DFT results

Crystal & Theory & Remark & d(Si–F) at the transition state for the bond being cleaved [Å] & Imaginary frequency of the transition state (magnitude, rigid slab) [1/cm] & net Bader charge of the adsorbate at the transition state [e] & Zero-point energy correction to the forward activation energy [eV] \\
\hline
bond scission in adsorbed SiF$_{3}$N(CH$_{3}$)$_{2}$ yielding SiF$_{2}$N(CH$_{3}$)$_{2}$* + F* on the Si/Ti-terminated (131) plane of the C54 polymorph of TiSi$_{2}$ (Miller indices for a < b < c) & rev-vdW-DF2 & DFT didn't follow the whole path & 1.65 & 73 & -0.32 & -0.03 \\
loss of one F atom from adsorbed SiF$_{2}$CH$_{3}$ to the Co/Si-terminated CoSi$_{2}$(110) surface, leaving SiFCH$_{3}$* and F* & rev-vdW-DF2 & - & 2.64 & 41 & -0.47 & -0.04 \\